Computed values

formula & symmetry & method & result \\
\hline
CaAu$_{4}$Zn$_{2}$Sn & R$\bar{3}$m, rhombohedral & r²SCAN & 5d orbital population per Au atom (occupied states) 9.8; E$_{F}$-referenced center of mass of the occupied Au 5d partial DOS -4.67 eV; 3d orbital population per Zn atom (occupied states) 10; E$_{F}$-referenced center of mass of the occupied Zn 3d partial DOS -7.56 eV; 5s orbital population per Sn atom (occupied states) 1.8; E$_{F}$-referenced center of mass of the occupied Sn 5s partial DOS -6.91 eV \\
Ba$_{3}$ScAl$_{2}$O$_{8}$ & C2/m, monoclinic & r²SCAN & 5p orbital population per Ba atom (occupied states) 5.9; centre of gravity of the occupied Ba 5p states with respect to the top of the valence band -10.41 eV; 3d orbital population per Sc atom (occupied states) 1.2; centre of gravity of the occupied Sc 3d states with respect to the top of the valence band -2.24 eV; 3p orbital population per Al atom (occupied states) 0.7; centre of gravity of the occupied Al 3p states with respect to the top of the valence band -2.57 eV \\
La$_{2}$RuSe & P4mm, tetragonal & r2SCAN+rVV10 & 4p orbital population per Se atom (occupied states) 4.6; E$_{F}$-referenced center of mass of the occupied Se 4p partial DOS -3.72 eV \\
YRuAl & Pnma, orthorhombic & r²SCAN & 4d orbital population per Y atom (occupied states) 2.0; E$_{F}$-referenced center of mass of the occupied Y 4d partial DOS -2.37 eV; 4d orbital population per Ru atom (occupied states) 7.7; E$_{F}$-referenced center of mass of the occupied Ru 4d partial DOS -1.94 eV; 3p orbital population per Al atom (occupied states) 2.0; E$_{F}$-referenced center of mass of the occupied Al 3p partial DOS -2.94 eV \\
Pd$_{2}$GaTe & P2$_{1}$/c, monoclinic & r²SCAN & 5s orbital population per Te atom (occupied states) 1.8; E$_{F}$-referenced center of mass of the occupied Te 5s partial DOS -11.94 eV; 5p orbital population per Te atom (occupied states) 4.1; E$_{F}$-referenced center of mass of the occupied Te 5p partial DOS -3.88 eV \\
CeCoSnH$_{2}$ & P6$_{3}$/mmc, hexagonal & r²SCAN & 5s orbital population per Sn atom (occupied states) 1.4; E$_{F}$-referenced center of mass of the occupied Sn 5s partial DOS -7.43 eV; 5p orbital population per Sn atom (occupied states) 2.7; E$_{F}$-referenced center of mass of the occupied Sn 5p partial DOS -2.30 eV; 1s orbital population per H atom (occupied states) 1.1; E$_{F}$-referenced center of mass of the occupied H 1s partial DOS -5.15 eV \\
In$_{2}$PaCl$_{6}$ & P2$_{1}$/c, monoclinic & r2SCAN+rVV10 & 5s orbital population per In atom (occupied states) 1.9; centre of gravity of the occupied In 5s states with respect to the top of the valence band -3.46 eV; 5p orbital population per In atom (occupied states) 0.7; 6d orbital population per Pa atom (occupied states) 2.2; 5f orbital population per Pa atom (occupied states) 1.8; centre of gravity of the occupied Pa 5f states with respect to the top of the valence band -1.66 eV \\
Rb2Li2SnO4 & C2/m & r²SCAN & 4p orbital population per Rb atom (occupied states) 5.9; centre of gravity of the occupied Rb 4p states with respect to the top of the valence band -10.16 eV; 5s orbital population per Sn atom (occupied states) 0.8; centre of gravity of the occupied Sn 5s states with respect to the top of the valence band -5.58 eV; 5p orbital population per Sn atom (occupied states) 1.0; centre of gravity of the occupied Sn 5p states with respect to the top of the valence band -3.03 eV \\